Calculated properties

Formula	System	Method	Remark	Result
silicon (100)-(2×1) with a single hydrogen on each dimer atom	etch step (*Si)Si(OH)3 + H2O2(g) → *Si(OH) + Si(OH)4(g) (H2O2 breaking the last Si-Si back bond; once the site has reacted with 2 H2O), surface unit cell of 1.18 nm²	transition-state theory on HSE06-D3(BJ)//r²SCAN+rVV10	r2SCAN+rVV10 missed its lab check on barriers; a lower path may exist	base-10 logarithm of the forward rate per unoccupied site in s⁻¹, from the gas at 1 Torr, 25 °C -10.2; base-10 logarithm of the forward rate per unoccupied site in s⁻¹, from the gas at 1 Torr, 250 °C -5.4; base-10 logarithm of the forward rate per unoccupied site in s⁻¹, from the gas at 1 Torr, 600 °C -2.7; log10 k_ads→TS (s⁻¹) at 25 °C, adsorbed state as reactant -5.6; log10 k_ads→TS (s⁻¹) at 250 °C, adsorbed state as reactant 1.8; log10 k_ads→TS (s⁻¹) at 600 °C, adsorbed state as reactant 5.8
otherwise H-covered Si(001)-2×1 with rebonded SB steps	reaction GeH4(g) → GeH3* + H* (dissociative adsorption) at two neighbouring rebonded atoms at a step's foot (bare Ge and bare Ge), 4.73 nm² cell	transition-state theory on RPBE//r²SCAN+rVV10	r2SCAN+rVV10 missed its lab check on barriers	log10 of the rate in s⁻¹ per unoccupied site for gas-phase reactant at 1 Torr crossing the barrier at 400 °C 2.1; log10 of the rate in s⁻¹ per unoccupied site for gas-phase reactant at 1 Torr crossing the barrier at 600 °C 2.3; log10 of the rate in s⁻¹ per unoccupied site for gas-phase reactant at 1 Torr crossing the barrier at 800 °C 2.5; log10 of the rate in s⁻¹ per unoccupied site for gas-phase reactant at 1 Torr crossing the barrier at 1000 °C 2.7
bare anatase TiO₂(101)	etch step *TiF + HF(g) → *TiF-F + H (on 1 O) (HF splitting its H-F bond; once the site has reacted with 1 HF), surface unit cell of 1.16 nm²	transition-state theory on r²SCAN+rVV10	not checked against measurements	base-10 logarithm of the forward rate per unoccupied site in s⁻¹, from the gas at 1 Torr, 250 °C 0.3; base-10 logarithm of the forward rate per unoccupied site in s⁻¹, from the gas at 1 Torr, 600 °C 1.2; log10 k_ads→TS (s⁻¹) at 25 °C, adsorbed state as reactant -4.1; log10 k_ads→TS (s⁻¹) at 250 °C, adsorbed state as reactant 3.3; log10 k_ads→TS (s⁻¹) at 600 °C, adsorbed state as reactant 7.2
H-covered GaN(0001)-2×2 with N adatoms	reaction GeH4(g) + H* → GeH3* + H2(g) (exchange with a surface group; the molecule's H atom bonds to the surface group's H atom, and the rest of the molecule stays on the surface) at a surface N adatom, 1.05 nm² cell	transition-state theory on HSE06-D3(BJ)//r²SCAN+rVV10	not checked against measurements	log10 of the rate in s⁻¹ per unoccupied site for gas-phase reactant at 1 Torr crossing the barrier at 700 °C -4.4; log10 of the rate in s⁻¹ per unoccupied site for gas-phase reactant at 1 Torr crossing the barrier at 900 °C -3.1; log10 of the rate in s⁻¹ per unoccupied site for gas-phase reactant at 1 Torr crossing the barrier at 1100 °C -2.1; log10 k_ads→TS (k in s⁻¹) at 700 °C 2.3; log10 k_ads→TS (k in s⁻¹) at 900 °C 3.8; log10 k_ads→TS (k in s⁻¹) at 1100 °C 4.9
buckled-dimer p(2×2) phase of the pristine Ge(100) surface	etch step CH2F2(g) → CH2F (on 1 Ge) + F (on 1 Ge) (CH2F2 breaking its C-F bond), 1.28 nm² supercell	transition-state theory on RPBE//r²SCAN+rVV10	not checked against measurements	log10 of the forward rate per vacant site (s⁻¹) from the gas at a reactant partial pressure of 1 Torr and 25 °C -15.0; log10 of the forward rate per vacant site (s⁻¹) from the gas at a reactant partial pressure of 1 Torr and 250 °C -7.6; log10 of the forward rate per vacant site (s⁻¹) from the gas at a reactant partial pressure of 1 Torr and 600 °C -3.5
silanol-terminated alpha-quartz SiO₂ (0001) surface, 9.7 OH nm⁻², all geminal	etch step (*O)2Si(OH)2 + HF(g) → (*O)2SiF(OH) + H2O(g) (HF replacing OH), surface unit cell of 1.44 nm²	transition-state theory on HSE06-D3(BJ)//r²SCAN+rVV10	r2SCAN+rVV10 missed its lab check on barriers	base-10 logarithm of the forward rate per unoccupied site in s⁻¹, from the gas at 1 Torr, 25 °C -7.8; base-10 logarithm of the forward rate per unoccupied site in s⁻¹, from the gas at 1 Torr, 250 °C -3.5; base-10 logarithm of the forward rate per unoccupied site in s⁻¹, from the gas at 1 Torr, 600 °C -1.3; log10 k_ads→TS (s⁻¹) at 25 °C, adsorbed state as reactant -6.3; log10 k_ads→TS (s⁻¹) at 250 °C, adsorbed state as reactant 1.7; log10 k_ads→TS (s⁻¹) at 600 °C, adsorbed state as reactant 5.9
fluorinated β-Ga₂O₃(010), θ(F) = 11.6 nm⁻²	ligand transfer F* + GeCl4 → Cl* + GeFCl3, which hands Cl to a top Ga atom (originally bonded to 3 F and 2 O), surface unit cell of 1.37 nm²	transition-state theory on r²SCAN+rVV10	this method missed its lab check on barriers; the products lie above the transition state; the surface is metastable, as it has a lower form	base-10 logarithm of the forward rate per unoccupied site in s⁻¹, from the gas at 1 Torr, 150 °C 3.6; base-10 logarithm of the forward rate per unoccupied site in s⁻¹, from the gas at 1 Torr, 250 °C 3.0; base-10 logarithm of the forward rate per unoccupied site in s⁻¹, from the gas at 1 Torr, 350 °C 2.6; log10 k_ads→TS (s⁻¹) at 150 °C, adsorbed state as reactant 6.1; log10 k_ads→TS (s⁻¹) at 250 °C, adsorbed state as reactant 7.3; log10 k_ads→TS (s⁻¹) at 350 °C, adsorbed state as reactant 8.2
amorphous Si₃N₄ with NH₂ and NH surface densities of 4.3 and 4.3 nm⁻²	etch step (*N)3Si(NH2) + HF(g) → (*N)3SiF + NH3(g) (HF replacing NH2), Si site with initial Si-N bond lengths of 1.73, 1.73, 1.79 and 1.79 Å, cleavage of the 1.73 Å bond, 1.16 nm² surface cell	transition-state theory on rev-vdW-DF2//r²SCAN+rVV10	r2SCAN+rVV10 missed its lab check on barriers; its edge-sharing tetrahedra may be unusually reactive; one patch of a glass that a learned potential made; one site of one small amorphous model; the surface is metastable, as it has a lower form	log10 of the forward rate per vacant site (s⁻¹) from the gas at a reactant partial pressure of 1 Torr and 250 °C 1.0; log10 of the forward rate per vacant site (s⁻¹) from the gas at a reactant partial pressure of 1 Torr and 600 °C 1.5; log10 of the elementary-step rate constant in s⁻¹ from the adsorbed state at T = 25 °C -5.8; log10 of the elementary-step rate constant in s⁻¹ from the adsorbed state at T = 250 °C 2.0; log10 of the elementary-step rate constant in s⁻¹ from the adsorbed state at T = 600 °C 6.1
hydroxylated wurtzite ZnO(0001), OH_br density = 5.6 nm⁻² (br = bridging)	reaction O-InMe2* + H2O → O-InMe(OH)* + CH4 (co-reactant's ligand exchange; following O-H* + InMe3 → O-InMe2* + CH4; the grafted In is bonded to one O and one OH of the surface), surface cell area 1.08 nm²	transition-state theory on ωB97M-V//r²SCAN+rVV10	r2SCAN+rVV10 missed its lab check on barriers; the polar slab has an unscreened field	log10 of the rate in s⁻¹ per unoccupied site for gas-phase reactant at 1 Torr crossing the barrier at 200 °C 0.0; log10 of the rate in s⁻¹ per unoccupied site for gas-phase reactant at 1 Torr crossing the barrier at 300 °C 0.2; log10 of the rate in s⁻¹ per unoccupied site for gas-phase reactant at 1 Torr crossing the barrier at 400 °C 0.3; log10 k_ads→TS (k in s⁻¹) at 100 °C -2.9; log10 k_ads→TS (k in s⁻¹) at 200 °C 0.3; log10 k_ads→TS (k in s⁻¹) at 300 °C 2.4
GaAs(001)-β2(2×4), clean	reaction SiH4(g) → SiH3* + H* (dissociative adsorption) at the two atoms of one dimer (bare As and bare As), for a top dimer in a 2.55 nm² periodic cell	transition-state theory on rev-vdW-DF2//r²SCAN+rVV10	r2SCAN+rVV10 missed its lab check on barriers; a lower path may exist	log10 of the rate in s⁻¹ per unoccupied site for gas-phase reactant at 1 Torr crossing the barrier at 400 °C -8.9; log10 of the rate in s⁻¹ per unoccupied site for gas-phase reactant at 1 Torr crossing the barrier at 550 °C -6.6; log10 of the rate in s⁻¹ per unoccupied site for gas-phase reactant at 1 Torr crossing the barrier at 700 °C -5.0; log10 k_ads→TS (k in s⁻¹) at 400 °C -1.6; log10 k_ads→TS (k in s⁻¹) at 550 °C 0.9
α-AlF₃ (011̄2) surface with one additional AlF₃ unit on it	ligand transfer F* + SiCl4 → Cl* + SiFCl3, which hands Cl to the added Al atom (originally bonded to 5 F; already with 1 Cl in place of as many F), surface unit cell of 1.92 nm²	transition-state theory on RPBE//r²SCAN+rVV10	r2SCAN+rVV10 missed its lab check on barriers; a lower path may exist; the barrier may be largely the molecule's release from another site	base-10 logarithm of the forward rate per unoccupied site in s⁻¹, from the gas at 1 Torr, 150 °C -19.9; base-10 logarithm of the forward rate per unoccupied site in s⁻¹, from the gas at 1 Torr, 250 °C -15.8; base-10 logarithm of the forward rate per unoccupied site in s⁻¹, from the gas at 1 Torr, 350 °C -12.9
4H-polytype SiC(112̄0) covered by H	reaction SiHCl(g) + H* → SiH2Cl* (insertion in a surface bond) at a surface Si atom, surface cell area 1.07 nm²	transition-state theory on ωB97M-V//r²SCAN+rVV10	not checked against measurements	log10 of the rate in s⁻¹ per unoccupied site for gas-phase reactant at 1 Torr crossing the barrier at 1100 °C 2.1; log10 of the rate in s⁻¹ per unoccupied site for gas-phase reactant at 1 Torr crossing the barrier at 1350 °C 2.1; log10 of the rate in s⁻¹ per unoccupied site for gas-phase reactant at 1 Torr crossing the barrier at 1600 °C 2.1; log10 k_ads→TS (k in s⁻¹) at 1100 °C 10.7; log10 k_ads→TS (k in s⁻¹) at 1350 °C 10.9; log10 k_ads→TS (k in s⁻¹) at 1600 °C 11.1
clean (010) facet of α-MoO₃	ligand transfer O* + TiF4 → O-TiF3* + F*, which hands F to a top Mo atom (originally bonded to 6 O), surface unit cell of 1.29 nm²	transition-state theory on ωB97M-V//r²SCAN+rVV10	not checked against measurements; a lower path may exist; the slab may be too thin	base-10 logarithm of the forward rate per unoccupied site in s⁻¹, from the gas at 1 Torr, 150 °C -7.6; base-10 logarithm of the forward rate per unoccupied site in s⁻¹, from the gas at 1 Torr, 250 °C -5.9; base-10 logarithm of the forward rate per unoccupied site in s⁻¹, from the gas at 1 Torr, 350 °C -4.8; log10 k_ads→TS (s⁻¹) at 150 °C, adsorbed state as reactant -1.2; log10 k_ads→TS (s⁻¹) at 250 °C, adsorbed state as reactant 1.3; log10 k_ads→TS (s⁻¹) at 350 °C, adsorbed state as reactant 3.1
H-covered GaP(001)-2×2	reaction Zn(CH3)2(g) + H* → ZnCH3* + CH4(g) (exchange with a surface group; the molecule's C atom bonds to the surface group's H atom, and the rest of the molecule stays on the surface) at a surface P atom, one H atom per surface dimer, 1.18 nm² supercell	transition-state theory on HSE06-D3(BJ)//r²SCAN+rVV10	not checked against measurements	log10 of the rate in s⁻¹ per unoccupied site for gas-phase reactant at 1 Torr crossing the barrier at 400 °C -1.1; log10 of the rate in s⁻¹ per unoccupied site for gas-phase reactant at 1 Torr crossing the barrier at 550 °C -0.5; log10 of the rate in s⁻¹ per unoccupied site for gas-phase reactant at 1 Torr crossing the barrier at 700 °C -0.1; log10 k_ads→TS (k in s⁻¹) at 400 °C 5.5; log10 k_ads→TS (k in s⁻¹) at 550 °C 6.8; log10 k_ads→TS (k in s⁻¹) at 700 °C 7.6
(100)-oriented β-ZrF₄ surface	ligand transfer F* + HCl → Cl* + HF, which hands Cl to a top Zr atom (originally bonded to 6 F), surface unit cell of 1.54 nm²	transition-state theory on HSE06-D3(BJ)//r²SCAN+rVV10	r2SCAN+rVV10 missed its lab check on barriers; a barrierless path may exist; the products lie above the transition state	base-10 logarithm of the forward rate per unoccupied site in s⁻¹, from the gas at 1 Torr, 150 °C 1.7; base-10 logarithm of the forward rate per unoccupied site in s⁻¹, from the gas at 1 Torr, 250 °C 1.8; base-10 logarithm of the forward rate per unoccupied site in s⁻¹, from the gas at 1 Torr, 350 °C 1.9; log10 k_ads→TS (s⁻¹) at 150 °C, adsorbed state as reactant 6.2; log10 k_ads→TS (s⁻¹) at 250 °C, adsorbed state as reactant 7.4; log10 k_ads→TS (s⁻¹) at 350 °C, adsorbed state as reactant 8.3
clean (001)-oriented slab of monoclinic HfO₂	etch step CF3I(g) → CF3 (on 1 O) + I (on 2 Hf) (CF3I breaking its C-I bond), surface unit cell of 1.06 nm²	transition-state theory on RPBE//r²SCAN+rVV10	not checked against measurements; the surface is metastable, as it has a lower form	base-10 logarithm of the forward rate per unoccupied site in s⁻¹, from the gas at 1 Torr, 25 °C -35.0; base-10 logarithm of the forward rate per unoccupied site in s⁻¹, from the gas at 1 Torr, 250 °C -19.6; base-10 logarithm of the forward rate per unoccupied site in s⁻¹, from the gas at 1 Torr, 600 °C -11.2
clean Cu(111)	etch step SF6(g) → F (on 2 Cu) + F (on 3 Cu) + SF4 (on 1 Cu), where the SF4 is held only through its F, with no bond from its S to the surface (SF6 breaking its S-F bond), surface unit cell of 0.88 nm²	transition-state theory on rev-vdW-DF2//r²SCAN+rVV10	not checked against measurements; a structure isn't fully relaxed	base-10 logarithm of the forward rate per unoccupied site in s⁻¹, from the gas at 1 Torr, 25 °C 3.1; base-10 logarithm of the forward rate per unoccupied site in s⁻¹, from the gas at 1 Torr, 250 °C 3.6; base-10 logarithm of the forward rate per unoccupied site in s⁻¹, from the gas at 1 Torr, 600 °C 4.2; log10 k_ads→TS (s⁻¹) at 25 °C, adsorbed state as reactant 11.1